Calculated properties

| compound | symmetry | system | experiment | functional | remark | surface energy [J/m²] |
|---|---|---|---|---|---|---|
| Au4Cu | I4/mmm | (101) surface, 11.3 Å film | Cu0.2Au0.8 (alloy): mean surface energy = 1.14 J/m² (1123 K) | EAM (force field) | - | 1.6 |
| ScGeTe | P4/nmm | (100) surface, 9.6 Å film | - | HSE06 hybrid DFT | doubtful: it includes the strain energy of another functional's geometry | 1.0 |
| Ti5Ru4Pd | P4/mmm | (101) surface, 9.0 Å film | - | GGA-PBEsol | - | 2.9 |
| Pd₃Se₄ | #12 | (110)-oriented surface, thickness t = 10.9 Å | - | HSE12s | doubtful: it includes the strain energy of another functional's geometry | 0.3 |
| Co₃MoSi₅ | #156 | (112̄0)-oriented surface, thickness t = 3.8 Å | - | r2SCAN+rVV10 | - | 2.4 |
| OZnZr₃ | #63 | (110)-oriented surface, thickness t = 6.5 Å | - | r2SCAN meta-GGA | - | 1.9 |
| AuSiY | #187 | (112̄0)-oriented surface, thickness t = 10.7 Å | - | GGA-PBEsol | - | 1.6 |
| HgAsP | R3m | (11-20) surface, 3.5 Å film | - | HISS+SOC | doubtful: it includes the strain energy of another functional's geometry | 0.4 |
| RuTa₅ | #12 | (100)-oriented surface, thickness t = 19.4 Å | - | r2SCAN meta-GGA | - | 3.3 |
| CoPt₂ | #139 | (110)-oriented surface, thickness t = 5.7 Å | - | PET-OMat-S (machine-learned potential) | - | 2.2 |
| CoCu₇ | #11 | (010)-oriented surface, thickness t = 6.2 Å | - | GGA-PBEsol | - | 2.0 |
| AlLiO₂ | #141 | (110)-oriented surface, thickness t = 8.2 Å | - | SCAN+rVV10 | doubtful: it includes the strain energy of another functional's geometry | 2.4 |
| CuIr₂Sc₃ | #123 | (110)-oriented surface, thickness t = 6.7 Å | - | r2SCAN+D3(BJ)+SOC | doubtful: it includes the strain energy of another functional's geometry | 2.1 |
| MnN₂Ni | #122 | (110)-oriented surface, thickness t = 9.0 Å | - | HSE06 hybrid DFT | doubtful: it includes the strain energy of another functional's geometry | 1.1 |
| AlCuPt₂ | #139 | (100)-oriented surface, thickness t = 8.0 Å | - | r2SCAN meta-GGA | - | 2.1 |
| Cu₂MgY₂ | #127 | (100)-oriented surface, thickness t = 3.8 Å | - | DFT-LDA | doubtful: it includes the strain energy of another functional's geometry | 1.6 |
| HfSc₂Zn₆ | #191 | (101̄0)-oriented surface, thickness t = 19.3 Å | - | HSE06 hybrid DFT | doubtful: it includes the strain energy of another functional's geometry | 1.5 |
| MgRu₂Sc₃ | #123 | (110)-oriented surface, thickness t = 4.5 Å | - | PET-MAD-S 1.6 (machine-learned potential) | - | 1.6 |
| B₂Ir₃ | #43 | (010)-oriented surface, thickness t = 12.0 Å | - | r2SCAN meta-GGA | - | 2.8 |
| AgScYZn | #216 | (110)-oriented surface, thickness t = 4.9 Å | - | AM05 | doubtful: it includes the strain energy of another functional's geometry | 1.3 |
| Na3LiWO5 | P-1 | (100) surface, 10.4 Å film | - | N12-SX | doubtful: it includes the strain energy of another functional's geometry | 0.9 |
| Cd₂MgSe₃ | #12 | (110)-oriented surface, thickness t = 11.2 Å | - | r2SCAN meta-GGA | - | 0.5 |
| F₇SrTa | #11 | (010)-oriented surface, thickness t = 14.4 Å | - | PET-MAD-S 1.6+D3(BJ) (machine-learned potential) | - | 0.4 |
| TiNb2Ru3 | P-3m1 | (11-20) surface, 4.4 Å film | - | HSE06 hybrid DFT | doubtful: it includes the strain energy of another functional's geometry | 2.2 |
| CoAgCu2 | R3m | (11-20) surface, 3.9 Å film | - | GGA-PBEsol | - | 1.7 |
| AuPt | #65 | (100)-oriented surface, thickness t = 5.6 Å | - | DFT-LDA | - | 2.5 |
| Fe₂Ru₂V₃ | #166 | (0001)-oriented surface, thickness t = 17.7 Å | - | r2SCAN+rVV10 | doubtful | 3.1 |
| AgSnBi | I4mm | (100) surface, 8.4 Å film | - | r2SCAN+D3(BJ)-ATM | - | 0.6 |
| face-centered cubic Zr | - | (110)-oriented surface, thickness t = 14.2 Å | Zr (α (hcp), P63/mmc): mean surface energy = 1.9 J/m² | HSE06 hybrid DFT | doubtful: it includes the strain energy of another functional's geometry | 1.7 |
| Ge₂PtRh | #31 | (010)-oriented surface, thickness t = 5.5 Å | - | DFT-LDA | doubtful: it includes the strain energy of another functional's geometry | 2.2 |
| Rh₄SbZn₃ | #139 | (100)-oriented surface, thickness t = 4.3 Å | - | GGA-PBEsol | - | 1.7 |
| RuNi3Cu2 | P3m1 | (11-20) surface, 3.8 Å film | - | HISS | doubtful: it includes the strain energy of another functional's geometry | 1.6 |